In2GeSiO7 (Cm) (+0.75% uniaxial strain along [100]) was studied in GGA-PBEsol, where its energy relative to the unstrained cell equals 0.190 meV/atom and its uniaxial stress, positive in tension equals 0.844 GPa.
tetragonal LiFeP (#129) (uniaxial strain ε = +4.5% along [110]) was studied in PET-OMAD-S (machine-learned potential), where its energy relative to the unstrained cell equals 12.32 meV/atom and its uniaxial stress, positive in tension equals 6.810 GPa.
Within SevenNet-l3i5 (machine-learned potential), hexagonal ordered Ta0.4Nb0.6N (#187) (biaxial ε_∥ = -2.4%, (0001) plane) is found to have an energy relative to the unstrained cell of 32.04 meV/atom and a mean in-plane stress, positive in tension of -20.45 GPa.
gallium antimonide (biaxial ε_∥ = +1%, (001) plane) was studied in GGA-PBE, where its energy relative to the unstrained cell equals 1.240 meV/atom and its mean in-plane stress, positive in tension equals 0.728 GPa.
Within AM05, monoclinic cesium dihydrogen phosphate (#11) (uniaxial strain ε = -1.5% along [001]) is found to have an energy relative to the unstrained cell of 0.281 meV/atom and a uniaxial stress, positive in tension of -0.418 GPa.
Within GGA-PBEsol, orthorhombic Ba2YTaF12 (#21) (uniaxial strain ε = -1% along [010]) is found to have an energy relative to the unstrained cell of 0.218 meV/atom and a uniaxial stress, positive in tension of -0.389 GPa.
Within PET-MAD-S 1.6 (machine-learned potential), rhombohedral HfTaV4 (#166) (under biaxial strain of -4.5% in the (11-20) plane, other dimensions fixed) is found to have an energy relative to the unstrained cell of 66.63 meV/atom and a mean in-plane stress, positive in tension of -16.97 GPa.
Within r²SCAN, hexagonal ordered In0.25Ga0.75N (#186) (under +1.12% shear between [1-100] and [0001]) is found to have an energy relative to the unstrained cell of 0.397 meV/atom and a shear stress of 0.924 GPa.
Ta3NbO10 (Cm) (+0.75% biaxial strain in the (100) plane) was studied in GGA-PBEsol, where its energy relative to the unstrained cell equals 1.877 meV/atom and its mean in-plane stress, positive in tension equals 3.154 GPa.
Within PET-OMat-S (machine-learned potential), AlB2-type vanadium diboride (uniaxial strain ε = +1.6% along [1-100]) is found to have an energy relative to the unstrained cell of 3.771 meV/atom and a uniaxial stress, positive in tension of 9.480 GPa.
orthorhombic YScAlN3 (#44) (uniaxial strain ε = +3.6% along [001]) was studied in PET-OMat-S (machine-learned potential), where its energy relative to the unstrained cell equals 15.20 meV/atom and its uniaxial stress, positive in tension equals 11.08 GPa.
Within LDA, trigonal Ge2Sc2Te5 (#164) (biaxial ε_∥ = +1.2%, (0001) plane) is found to have an energy relative to the unstrained cell of 2.283 meV/atom and a mean in-plane stress, positive in tension of 1.103 GPa.
monoclinic HfSnSe2Te2 (#6) (biaxial ε_∥ = +2.4%, (100) plane) was studied in r²SCAN+rVV10 (remark: doubtful), where its energy relative to the unstrained cell equals 10.42 meV/atom.
orthorhombic ZrTaNb2N4 (#25) (biaxial ε_∥ = -1%, (001) plane) was studied in PET-MAD-S 1.6 (machine-learned potential), where its energy relative to the unstrained cell equals 3.771 meV/atom and its mean in-plane stress, positive in tension equals -5.600 GPa.
Within GGA-PBE, monoclinic InAl2N3 (#8) (biaxial ε_∥ = +1.6%, (100) plane) is found to have an energy relative to the unstrained cell of 5.674 meV/atom and a mean in-plane stress, positive in tension of 4.677 GPa.
cubic titanium dioxide (#227) (under biaxial strain of +3% in the (001) plane, other dimensions fixed) was studied in GGA-PBE, where its energy relative to the unstrained cell equals 23.90 meV/atom and its mean in-plane stress, positive in tension equals 5.083 GPa.
tetragonal Ba2RuNbO6 (#123) (biaxial ε_∥ = -1.5%, (110) plane) was studied in SevenNet-l3i5 (machine-learned potential), where its energy relative to the unstrained cell equals 5.237 meV/atom and its mean in-plane stress, positive in tension equals -4.097 GPa.
Within PBE+D3(BJ), CdHgSeTe (P3m1) (-1.5% uniaxial strain along [0001], other dimensions held) is found to have an energy relative to the unstrained cell of 1.570 meV/atom and a uniaxial stress, positive in tension of -1.089 GPa.
Within GGA-PBEsol, β-lithium sulfate (-2.25% strain along the [010] axis, no transverse cell relaxation) is found to have an energy relative to the unstrained cell of 1.412 meV/atom and a uniaxial stress, positive in tension of -1.692 GPa.
orthorhombic Sr2HfTiO6 (#38) (biaxial ε_∥ = +0.75%, (001) plane) was studied in MACE-MPA-0 (machine-learned potential), where its energy relative to the unstrained cell equals 1.426 meV/atom and its mean in-plane stress, positive in tension equals 2.243 GPa.
Within rev-vdW-DF2, beta-tin monoselenide (biaxial ε_∥ = -0.8%, (010) plane) is found to have an energy relative to the unstrained cell of 1.383 meV/atom and a mean in-plane stress, positive in tension of -1.010 GPa.
Within PET-MAD-S 1.6 (machine-learned potential), WO3 (P4/nmm) (+3% uniaxial strain along [110]) is found to have an energy relative to the unstrained cell of 16.56 meV/atom and a uniaxial stress, positive in tension of 12.47 GPa.
Within PET-OMAD-S (machine-learned potential), orthorhombic PtCuSn2 (#58) (biaxial ε_∥ = +3%, (001) plane) is found to have an energy relative to the unstrained cell of 15.62 meV/atom and a mean in-plane stress, positive in tension of 4.172 GPa.
Within PBE+D3(BJ), CuAu-I ordered In0.5Ga0.5As (#115) (biaxial ε_∥ = -0.75%, (001) plane) is found to have an energy relative to the unstrained cell of 1.598 meV/atom and a mean in-plane stress, positive in tension of -0.668 GPa.
InAuAl2P4 (Pmm2) (-0.8% uniaxial strain along [010]) was studied in MACE-MPA-0 (machine-learned potential), where its energy relative to the unstrained cell equals 0.324 meV/atom and its uniaxial stress, positive in tension equals -0.591 GPa.
trigonal ordered Ge0.625Si0.375 (#156) (uniaxial strain ε = -2.4% along [0001]) was studied in GGA-PBEsol, where its energy relative to the unstrained cell equals 6.649 meV/atom and its uniaxial stress, positive in tension equals -3.899 GPa.
NiPS3 (C2/m) (+2% uniaxial strain along [100]) was studied in vdW-DF-cx (remark: not the ground state; doubtful), where its energy relative to the unstrained cell equals 2.338 meV/atom and its uniaxial stress, positive in tension equals 2.314 GPa.
Within optB88-vdW, a sheet of GeBi2Se2Te2 (+2% uniaxial strain in its plane, at right angles to a shortest lattice vector, other dimensions held) is found to have an energy relative to the unstrained cell of 1.951 meV/atom and a uniaxial stress, positive in tension of 1.407 N/m.
RbYCr2O6 (P4/mmm) (-3.6% uniaxial strain along [100]) was studied in RPBE (remark: doubtful: it includes the strain energy of another functional's geometry), where its energy relative to the unstrained cell equals 13.24 meV/atom.
Within SevenNet-0 (machine-learned potential), monoclinic WGeSi (#8) (uniaxial strain ε = +3% along [010]) is found to have an energy relative to the unstrained cell of 7.145 meV/atom and a uniaxial stress, positive in tension of 5.316 GPa.
tetragonal ordered Hf0.5Zr0.5O2 (#88) (biaxial ε_∥ = +1.5%, (001) plane) was studied in SevenNet-l3i5 (machine-learned potential), where its energy relative to the unstrained cell equals 8.575 meV/atom and its mean in-plane stress, positive in tension equals 7.832 GPa.
Within MACE-MPA-0 (machine-learned potential), tetragonal Nb3Mo3C4 (#99) (biaxial ε_∥ = -0.8%, (001) plane) is found to have an energy relative to the unstrained cell of 2.875 meV/atom and a mean in-plane stress, positive in tension of -4.712 GPa.